Q: What does HSE06 on r2SCAN geometries give for the recoil ejection of HfCl4 from the surface of rearranged form of bare monoclinic HfO2(001), then modified (O replaced by 2 Cl: 5.7 per nm²) (kick along the outward normal to the group HfCl4 as a whole with ligands that it shared with its neighbours, which has 2 Hf-O and 3 Cl-Hf bonds to the surface and whose Hf lies 2.26 Å below the highest atom, 1.06 nm² cell at 0 K) (remark: not checked against measurements)?
A: The frozen-atom removal energy (to take neutral HfCl4 far away with every atom frozen) is 8.29 eV.

Task: estimate the r²SCAN result for the recoil ejection of H from the surface of pristine Si(100) in the p(2×2) buckled-dimer reconstruction after an uptake of 1.7 HBr nm⁻² (outward normal impulse on the hydrogen atom, bound to 1 surface silicon atom and recessed 0.64 Å from the highest atom, 1.18 nm² simulation cell at 0 K) (remark: this method missed its lab check on differences between elements' cohesive energies).
Answer: frozen-atom removal energy (to take neutral H far away with every atom frozen) 3.50 eV